formula & symmetry & system & functional & electron work function [eV] & measured \\
\hline
CuSn4 & Ccce & (110) surface, 11.1 Å film & LDA & 4.39 & - \\
orthorhombic PtSi & Pnma & (001) surface, 15.0 Å film & GGA-PBEsol & 4.82 & PtSi (Pnma): work function 5.4 eV (approximate mid-value of reported values) \\
L10 titanium aluminide & - & (110) face, 14.0 Å film & GGA-PBEsol & 4.10 & - \\
Ta3B2 & - & (100) film, about 9 Å thick, with V for the outermost Ta & GGA-PBEsol & 4.31 & - \\
WSiC$_{2}$ & R3m & (11$\bar{2}$0) face, 7.8 Å film & r²SCAN & 4.61 & - \\
ZnTeO4 & Pnma & (100) surface, 9.7 Å film & GGA-PBE & 5.91 & - \\
rock-salt zirconium carbide & Fm$\bar{3}$m & (110) face, 9.9 Å film & PW91 & 3.27 & ZrC (Fm-3m): work function 3.8 eV \\
TaNb$_{3}$Ru$_{4}$ & - & (010) surface slab, about 12 Å thick (on the ordered crystal's own axes), with V for the outermost Nb & r²SCAN & 4.74 & - \\